Simulation summary

Calculations on LiRhGa2 (Fm-3m) with r²SCAN+rVV10 yield a bulk modulus B of 131 GPa.

With r²SCAN+rVV10, we obtain for Ca4ZnO5 (R-3m) a bulk modulus B of 131 GPa.

With r²SCAN+U, we obtain for Mg2VO3 (P-3m1) a bulk modulus B of 172 GPa.

Calculations on RhCuAl2 (Fm-3m) with r2SCAN yield a bulk modulus B of 174 GPa.

Calculations on Sr2AuP (P2_1/m) with r²SCAN+rVV10 yield a bulk modulus B of 48 GPa.

Calculations on Ba2VN3 (Cmce) with r2SCAN yield a bulk modulus B of 80 GPa.

Calculations on AgCr5S8 (P2_1/m) with r2SCAN yield a bulk modulus B of 65 GPa.

Calculations on Fe2B7 (Pbam) with r2SCAN yield a bulk modulus B of 267 GPa.